Simulation summary

HfZrO4 (Pc), La on Hf's site next to La on Zr's site, polar orthorhombic phase, Hf and Zr in alternate (001) planes, charge 0, atom: O with 1 O at 1.50 Å, 2 Hf at 2.21 to 2.27 Å and 1 Zr at 2.40 Å, 4.5 Å from the defect / PBEsol ΔSCF on r2SCAN geometries (remark: such values missed their lab check; less sure, as charge may have moved towards the hole) / ΔE_B(O 1s) relative to the same site in the perfect lattice 2.86 eV / ΔE_B(O 1s) relative to the perfect-crystal O site average 2.63 eV
NiAl (Pm3̄m), Nb diffusion via vacancies, Ni-site substitutional–vacancy pair, vacancy also on the Ni site / r2SCAN meta-GGA (remark: not checked against measurements) / impurity–vacancy binding energy (positive if attractive) 0.18 eV
H–Si(100)(2×1) with one Si–H bond per dimer atom, band of the bend of CH bonded to two C (the 9th highest in wavenumber of 9 such; one mode per cell) at the reacting site after the step Si-H* + SiPh(OMe)3 → Si-SiPh(OMe)2* + MeOH, A_cell = 1.2 nm² / DFT (PBEsol) (remark: the product may have lower forms) / harm. freq. 690 1/cm
non-crystalline Ga-Zn oxide of metal composition Ga:Zn = 1:1, Zn atom (bonded to 4 O at 1.90 to 2.14 Å), pristine, quenched model 7 / r2SCAN meta-GGA (remark: such values missed their lab check; a learned potential made the glass) / ⁶⁷Zn quadrupole coupling constant (C_Q) -31.3 MHz / quadrupolar asymmetry parameter η_Q 0.76
α-cristobalite SiO2(101) with 4.9 Cl per nm², C atom (in C2H6Al; bonded to 3 H and Al; one of 2 alike) of reacted AlMe3 (split into C2H6AlCl (with Cl from the slab, with no bond to the surface) and CH3 (on Si)), coverage 0.61 per nm² / r2SCAN ΔSCF on r2SCAN+rVV10 geometries (remark: not checked against measurements; other products may be lower) / C 1s XPS chemical shift vs. gas-phase Al(CH3)3 (its C bonded to 3 H and Al) -0.43 eV / initial-state contribution to the C 1s core-level shift relative to C bonded to 3 H and Al in gas-phase AlMe3 0.25 eV / ΔE_FS for C 1s relative to C bonded to 3 H and Al in gaseous AlMe3 -0.68 eV
gaseous Me2S2, name: dimethyl disulfide / G0W0@ωB97X-D3(BJ)//ωB97X-D3(BJ) / binding energy of occupied level 1, counted from the highest, with levels of like energy grouped 9.0 eV / binding energy of occupied level 2, counted from the highest, with levels of like energy grouped 9.2 eV / binding energy of occupied level 3, counted from the highest, with levels of like energy grouped 11.5 eV / binding energy of occupied level 4, counted from the highest, with levels of like energy grouped 12.6 eV / binding energy of occupied level 5, counted from the highest, with levels of like energy grouped 13.7 eV / binding energy of occupied level 6, counted from the highest, with levels of like energy grouped 14.8 eV
an extra Cr atom in amorphous Si3N4, charge +1, Fermi level at mid-gap, mean over cells' lowest sites / r2SCAN meta-GGA (remark: not checked against measurements; a learned potential made the glass; the guest binds to a flaw of the glass in some cells; the glass settled further in some cells) / E_sol (ref. bulk Cr) 1.06 eV / solution energy with a gas-phase Cr atom as reference -2.43 eV
excess chlorine atom in a-W₆₄B₂₀N₁₆, in one cell, at the most stable site, with nearby atoms W 2.45, W 2.49, W 2.66, W 2.73, N 2.77, N 2.81, N 2.81, N 2.82, W 2.93, W 3.09 Å away / r2SCAN meta-GGA (remark: a most stable site has a host atom moved to another place, and a lower one may have been missed; a learned potential made the glass) / chlorine vibrational wavenumber in the fixed host (lowest of three modes) 190 1/cm / second-highest of the three vibrational frequencies of Cl in the frozen host 268 1/cm / highest of the three Cl vibrational frequencies with host atoms fixed 306 1/cm
Zr₂Al₂O₇ in the amorphous state, reaction Al-O + HCl → Al-Cl + H-O of one molecule with one Al-O bond, attack on Al with 4 O ligands, at one bond of length 1.78 Å selected for a low TS, leaving O attached to 1 Al and 2 Zr at 93° and 104° relative to the bond / rev-vdW-DF2 on r2SCAN+rVV10 geometries (remark: the same calculation in r2SCAN+rVV10 missed its lab check on reaction energies; a learned potential made the glass; other bonds change too; the search is unsure in glasses with a metal; the molecule falls apart with no barrier; the attacked bond doesn't fully break) / reaction energy relative to the gas-phase molecule and the pristine glass (negative = exothermic) 0.15 eV
Si₀.₅Ge₀.₅(100)-2×1 with one Cl saturating the dangling bond of each dimer atom, etch step (*Ge)2(*SiCl)GeCl + Cl(g) → (*Ge)(*SiCl)GeCl2 + *Ge• (Cl• breaking the Ge-Ge back bond), at a site with one Ge that starts bonded to Cl at 2.16, Ge at 2.44, Ge at 2.45 and Si at 2.47 Å, whose 2.44 Å bond breaks, 1.22 nm² cell / r2SCAN+rVV10 (remark: its k-points omit Γ, so the gap may be too wide; one random arrangement of the alloy) / vacuum-referenced highest occupied eigenvalue of the slab prior to the step -6.30 eV / slab conduction band minimum (CBM) including surface states, relative to vacuum, before reaction -4.82 eV
*CH₃C(CH₃)OH → *CH₃C(CH₂)OH + *H over W(110) / rev-vdW-DF2 (remark: this method missed its lab check) / activation energy from the adsorbed reactant 0.44 eV
Sn-substituted AlP (F-43m, 1.56% Sn occupancy on the Al site, 3.8×10²⁰ cm⁻³), periodic dopants in the neutral charge state, lattice vectors of the r2SCAN-relaxed undoped host, spin-orbit effects omitted / r2SCAN meta-GGA (remark: the same calculation in HSE06 missed its lab check) / optical effective mass m*_opt from rigidly filling the undoped host's conduction band with as many electrons 0.387 m_0 / bare plasma energy for the same number of electrons in the rigid bands of the undoped host 1.16 eV
dissociation of adsorbed Si₃H₈ into adsorbed SiH₃SiH₂SiH₂ and adsorbed H on the Si-terminated (011) surface of IrSi (b < a < c setting) precovered with 8.9 Cl per nm², lateral cell area: 1.57 nm² / harmonic transition-state theory on RPBE//rev-vdW-DF2 (remark: the saddle has no imaginary mode on a rigid slab; any barrier to entering the layer is left out; DFT didn't follow the whole path) / decadic logarithm of the reactive sticking coefficient at 300 °C in the absence of blocking by the layer -18.3
an O vacancy near the interface of amorphous HfO2 on amorphous Al2O3, 1.9 Å into the amorphous HfO2 from interface 1, at a site bonded to 3 Hf / r2SCAN meta-GGA (remark: one site in one model; a metastable level in HSE06; the glass itself may hold the carrier; the same calculation in HSE06 missed its lab check) / ε(0/-1) − E_VBM, a-HfO₂ 3.51 eV / ε(-1/-2) − E_VBM, a-HfO₂ 3.74 eV
single Al adatom at a close-packed step of Ta(110) / DFT (PBEsol) (remark: the same calculation in r2SCAN+rVV10 missed its lab check on barriers) / upper-terrace diffusion barrier (hopping) 0.361 eV / diffusion barrier for hopping along the lower step edge 0.383 eV / downhill hopping barrier across the step, from the upper edge 0.912 eV / Ehrlich–Schwoebel barrier for hopping (step-descent saddle energy minus terrace saddle energy) 0.526 eV / exchange barrier for interlayer transport down the step, measured from the upper-edge site 0.544 eV / Ehrlich–Schwöbel barrier via atomic exchange (saddle-point energy at the step minus that on the terrace) 0.158 eV
germanium vacancy near the interface of SiO₂ with the (001) surface of relaxed Si₀.₂₅Ge₀.₇₅, distance into Si₀.₂₅Ge₀.₇₅ from interface 2: 9.0 Å, first coordination shell of 3 Ge and 1 Si / r2SCAN meta-GGA (remark: one site in one model; one charge is only metastable; a nearby site is lower; a lower state of another sort isn't counted; not converged with the cell's size; the same calculation in HSE06 missed its lab check) / +1/0 trap level above the Si₀.₂₅Ge₀.₇₅ valence band edge -0.30 eV
reaction Ir(EtCp)(chd)(g) + 4.633 N2H4(g) → Ir(s) + 139/15 HCN(g) + 17/3 H2(g) + 56/15 CH4(g), chd: 1,3-cyclohexadiene / r2SCAN+rVV10//rev-vdW-DF2 (remark: this method missed its lab check, putting depositions too far uphill) / reaction energy from total electronic energies 7.83 eV / ΔG_rxn (200 °C, each gas at 1 bar) -3.64 eV / ΔG_rxn (300 °C, each gas at 1 bar) -5.56 eV / ΔG_rxn (400 °C, each gas at 1 bar) -7.50 eV
thermal ALD of Ni on Ni(111) from Ni(CH2CHCH2)Cp, then O2, then H2, doses: 10 Pa for 2 s then 100 Pa for 10 s then 100 Pa for 10 s, with 5 s purges / a mean-field microkinetic model on rev-vdW-DF2 (worse than guessing on published processes) (remark: this model missed its lab check; may miss an oxide, with no Hubbard U; the model has no sink for the precursor's carbon, so any that stays limits growth; no sign that the precursor is stable; the precursor may go on decomposing, so the real window may end far lower; the film may be impure; the window has gaps) / T_max of the ALD window (temperature scan from 50 to 400 °C) 400 °C
non-crystalline In-Ga oxide of metal composition In:Ga = 1:2, Ga atom (bonded to 5 O; 3.25 Å from the defect) at interstitial H (charge +1; as a hydroxyl; nearest metals Ga at 2.2 Å, Ga at 2.4 Å, Ga at 2.5 Å, In at 2.9 Å and Ga at 3.3 Å) / LAK on r2SCAN geometries (remark: such values missed their lab check; a learned potential made the glass) / gallium-71 quadrupolar coupling C_Q -13.8 MHz
Hf₀.₅Zr₀.₅O₂, tetragonal, S.G. P42/nmc, N on 3.12% of anion sites, compensating O vacancies on 1.56% of O sites, ε_xx = ε_yy = -2% referred to the polar phase's (001) plane, this phase's own lowest-energy orientation, one SQS realization, Hf₁₆Zr₁₆O₆₁N₂ / DFT (PBEsol) (remark: not checked against measurements) / pseudocubic short-axis length 4.935 Å / length of the middle pseudocubic axis 5.131 Å / largest pseudocubic lattice parameter 5.134 Å
octafluorocyclobutane adsorbed on amorphous Al2O3 with 7.2 F per nm², coverage 0.90 per nm², intact / r2SCAN+rVV10 (remark: one small patch, and a learned potential made the glass; the surface is metastable, as it has a lower form) / net atoms-in-molecules (Bader) charge on the adsorbate -0.02 e / ΔE_vac on adsorption -0.51 eV
amorphous In-Ga oxide (In:Ga = 2:1), metal with the most spin at an O vacancy (charge +1) / HSE06 on r2SCAN geometries (remark: not checked against measurements; a learned potential made the glass; this method's Ga and In couplings were 30 to 70% too small in two measured radicals; the isotropic part lacks core polarization; such forms are almost never the stable ones; most sites may ionize in a larger cell; some sites aren't minima in HSE06) / a_iso(¹¹⁵In), mean of 10 In sites 2596 MHz / minimum ¹¹⁵In a_iso across the 10 sites where that metal is indium 1541 MHz / ¹¹⁵In isotropic hyperfine parameter a_iso (upper end of the range over 10 sites where that metal is In) 4386 MHz / ¹¹⁵In isotropic hyperfine constant a_iso, 1σ over 10 sites where that metal is In 944 MHz / ¹¹⁵In Fermi-contact hyperfine coupling, mean of the 6 sites with 4 bonded O 2686 MHz / ¹¹⁵In Fermi-contact hyperfine coupling, mean of the 3 sites with 5 bonded O 2247 MHz
Nb-doped MgZnO₂ (Pmc2₁), 6.25% Nb_Mg, 1.3×10²¹ cm⁻³, periodically doped ordered alloy, neutral impurities, r2SCAN cell parameters from before doping, excluding SOC / LAK on r2SCAN geometries (remark: not checked against measurements) / first moment of the lowest majority-spin Nb d conduction-band level above the VBM 3.04 eV / onset of the lowest majority-spin Nb d-derived states in the conduction band above the VBM 3.02 eV / top of the lowest niobium d level, majority spin, in the conduction band, above the valence band edge 3.05 eV / occupancy f of the lowest Nb-d level in the CB (majority spin) 100 % / share on Nb of the lowest majority-spin Nb d level in the conduction band 80 %
cleavage of SiH₃CH₃* into SiH₂CH₃* + H* on a tetragonal MoSi₂(112) slab terminated by Si and pre-covered by 4.0 N(CH₃)₂ per nm², lateral cell area: 1.24 nm² / r2SCAN+rVV10//rev-vdW-DF2 (remark: the same calculation in rev-vdW-DF2 missed its lab check on clean surfaces' barriers; the barrier may be too high, as the path starts above the reactants' lowest state; the saddle has no imaginary mode on a rigid slab; the barrier may be too low, as DFT didn't follow the whole path) / activation energy from the adsorbed reactant 0.95 eV / E_a,rev (from separately adsorbed products) 1.38 eV / energy of the activated complex relative to the reactant in the gas phase 0.65 eV